DFT results

formula & case & theory & remark & result \\
\hline
an O vacancy with added N near the interface of amorphous Al2O3 on amorphous InGaZnO4 & 1.4 Å into the amorphous Al2O3 from interface 2 & TASK & one site in one model; the same calculation in HSE06 missed its lab check & 0/-1 CTL referenced to the VBM of amorphous InGaZnO4 1.27 eV \\
an O vacancy with added N near the interface of amorphous SiO2 on amorphous InGaZnO4 (model 2) & 1.2 Å into the amorphous InGaZnO4 from interface 1 & DFT-r2SCAN & one site in one model; a metastable level in HSE06; the glass itself may hold the carrier; an unsure charge correction; the same calculation in HSE06 missed its lab check & +3/+2 CTL referenced to the VBM of amorphous InGaZnO4 0.20 eV \\